Calculated properties

Task: estimate the GGA-PBEsol result for intermetallic TiNbNi<sub>8</sub>Ga<sub>2</sub> (space group P-1).
Answer: heat of formation -0.35 eV atom⁻¹

Q: What does GGA-PBEsol give for InGa<sub>4</sub>P<sub>3</sub>As<sub>2</sub> (space group R3m) (at 1.5 GPa) (remark: without LO-TO splitting)?
A: The ω<sub>max</sub>(Γ) is 382 cm⁻¹.

Task: estimate the r²SCAN+D3(BJ) result for Mg<sub>2</sub>CdSe<sub>2</sub>Te (space group Cmc2<sub>1</sub>) (ε_[100] = -2%, uniaxial).
Answer: calculated minimum vertical band gap 2.383 eV

Task: estimate the r²SCAN result for Ba<sub>2</sub>LuAsO<sub>6</sub> (space group Fm-3m).
Answer: atomic volume 13.5 Å³/atom